Simulation summary

Calculations on a free-standing 2D crystal of S3 Te1 W2 (P2/m) (3 layers) with r2SCAN+D3(BJ)-ATM+SOC yield an electron effective mass m* of 0.55 m_e.
Calculations on Ga3 In2 N7 Sc2 (Cm) with BEEF-vdW yield an electron effective mass m* of 0.18 m_e.
With r2SCAN, we obtain for Hg1 Mg2 Se4 Zn1 (I-42m) an electron effective mass m* of 0.15 m_e.
With HSE06, we obtain for Bi2 Ra2 Zn1 (Ibam) an electron effective mass m* of 0.50 m_e.
Calculations on CoPS (Pca21) with HSE06 yield an electron effective mass m* of 1.83 m_e.
With HSE06+D3, we obtain for a free-standing 2D crystal of F8 Mg1 Sb2 (C2/m) (1 layer) an electron effective mass m* of 2.45 m_e.
With r2SCAN, we obtain for Au1 Br4 Fr5 (I4/mmm) an electron effective mass m* of 0.45 m_e.
Calculations on Cu1 In1 Mg2 S4 (I-42m) with r2SCAN+D4 yield an electron effective mass m* of 0.23 m_e.
With AM05, we obtain for Bi2 Cu2 S4 Se1 Sr2 Te1 (Amm2) an electron effective mass m* of 0.31 m_e.
With LDA, we obtain for Bi1 O4 Se2 Y3 (Amm2) an electron effective mass m* of 0.93 m_e.
With mBJ, we obtain for Nb1 O9 Sr3 Ta1 Zn1 (P3m1) an electron effective mass m* of 1.10 m_e.
With PBEsol, we obtain for Ca1 P1 Zn1 (C2/m) (remark: doubtful) an electron effective mass m* of 0.43 m_e.
With HSE06, we obtain for As1 Ru1 Sb1 (P2_1/c) an electron effective mass m* of 0.61 m_e.
Calculations on Ge1 Hf1 N2 O1 (Cc) with LDA (remark: doubtful) yield an electron effective mass m* of 0.70 m_e.
With PBEsol, we obtain for SrMg5Se6 (C2/m) an electron effective mass m* of 0.15 m_e.
With r2SCAN+D3(BJ), we obtain for a free-standing 2D crystal of S3 Sb1 Sc1 (P2_1/m) (1 layer) an electron effective mass m* of 0.58 m_e.